First-principles data

According to r2SCAN+U, cubic ordered K0.5Na0.5MgF3 (space group Fm-3m) has a ρ of 3.06 g/cm^3 and an E_hull (compound itself excluded from the hull) of 29 meV atom⁻¹.